Calculated properties

RhPt₂Zn₃ in P4/mmm was studied in r2SCAN+rVV10, where its volume equals 13.6 Å³ per atom.